Calculated properties

hybrid DFT (HSE06) predicts that the C–C complex (C_O–C_O) in m-zirconium oxide (charge -1, spin 1/2, on the O site with 4 Zr at a mean 2.21 Å and the O site with 3 Zr at a mean 2.09 Å, about C1 symmetry, nucleus: Zr with 6 O at 2.11 to 2.21 Å and 1 C at 2.41 Å, 2.95 Å from the atom with the most spin) (remark: hardly checked against measurements for such a metal; this charge is never the stable one; much of the isotropic part may be the PAW potential's error; the isotropic part is numerically unsure by about 3 MHz; the orbital term is left out, and may be large; the isotropic part lacks core polarization) has an isotropic hyperfine parameter a for zirconium-91 of -38.2 MHz.